Calculated properties

Compound  Case  Theory  Remark  Result
methylated amorphous SiO2 with 2.8 Si-CH3/nm² and 1.4 OH/nm² (model of SiOCH)  reaction O-H* + SiMe3(NMe2) → O-SiMe3* + HNMe2 (SiMe3(NMe2) = (dimethylamino)trimethylsilane), A = 1.45 nm², P = 10 Pa  transition-state theory on optB88-vdW//r2SCAN+rVV10  not checked against measurements; one patch of a glass that a learned potential made; the slab may have a lower form  E_a for desorption of the gaseous product (Arrhenius, 250 °C) 0.46 eV; log10[k_des(product) (s⁻¹)] at 250 °C 11.3
a-Si3N4 with 4.3 NH2/nm² and 4.3 NH/nm²  reaction AlH3(NMe3) → AlH3* + NMe3 (AlH3(NMe3) = trihydrido(trimethylamine)aluminium), A = 1.16 nm², P = 10 Pa  transition-state theory on ωB97M-V//r2SCAN+rVV10  not checked against measurements; its edge-sharing tetrahedra may be unusually reactive; one patch of a glass that a learned potential made; the slab has a lower form  E_a for desorption of the gaseous product (Arrhenius, 250 °C) 0.52 eV; log10[k_des(product) (s⁻¹)] at 250 °C 10.8
Cu2O(100) with a bridging OH density of 5.6 nm⁻², as a model of the native oxide on Cu  reaction O-H* + WCl5 → O-WCl4* + HCl, A = 1.43 nm², P = 10 Pa  transition-state theory on rev-vdW-DF2//r2SCAN+rVV10  not checked against measurements; a lower, reacted state exists; with estimated vibrations  E_a for desorption of the gaseous product (Arrhenius, 250 °C) 0.29 eV; log10[k_des(product) (s⁻¹)] at 250 °C 12.1
amorphous HfO2 film surface with an areal OH density of 6.7/nm²  reaction O-H* + HfI4 → O-HfI3* + HI at a full inhibitor layer of acetylacetone (enol) (bound by Hacac + OH* → C5H7O2* + H2O; 3.3 per nm²), A = 1.19 nm², P = 10 Pa  transition-state theory on ωB97M-V//r2SCAN+rVV10  not checked against measurements; a surface atom is drawn up, over an unknown barrier; one patch of a glass that a learned potential made; with estimated vibrations  E_a for desorption of the gaseous product (Arrhenius, 250 °C) 0.31 eV; log10[k_des(product) (s⁻¹)] at 250 °C 12.5
amorphous Al2O3 film surface with an areal OH density of 7.2/nm²  reaction O-H* + HfCl4 → O-HfCl3* + HCl, A = 1.11 nm², P = 10 Pa  transition-state theory on optB88-vdW//r2SCAN+rVV10  not checked against measurements; one patch of a glass that a learned potential made; other bonds change too; the slab has a lower form  E_a for desorption of the gaseous product (Arrhenius, 250 °C) 0.19 eV; log10[k_des(product) (s⁻¹)] at 250 °C 12.7
hydroxylated monoclinic ZrO2(-111) with 4.5 bridging OH nm⁻²  reaction C2H3O2* + H2 → AcOH + H* at a full inhibitor layer of acetic acid (bound by AcOH + OH* → C2H3O2* + H2O; 4.5 per nm²), A = 1.33 nm², P = 10 Pa  transition-state theory on r2SCAN+rVV10  this method missed its lab check on layers' densities and losses; with estimated vibrations  E_a for desorption of the gaseous product (Arrhenius, 250 °C) 1.36 eV; log10 of the prefactor of desorption of the gaseous product in s⁻¹ at 250 °C 17.7; log10[k_des(product) (s⁻¹)] at 250 °C 4.6